DFT results

r2SCAN run on Nb2VC2 in C2/m, #12 finished: elastic modulus c46 = -11.3 GPa
r²SCAN+rVV10 run on K2Tl3NpS6 in C2/m finished: hole effective mass mh* at 3° from the (001) normal = 0.89 m₀, mh* along b = 1.9 m₀, effective hole mass along a direction 3° from the a axis = 4.3 m₀
r2SCAN run on CsSmO2 in P63/mmc finished: mh* (ab plane) = 3.5 m₀, effective mass of holes in the c direction = 1.7 m₀
HSE06 run on Cr3S4-type FeTi2S4 in C2/m finished: CBM effective mass = 0.55 m₀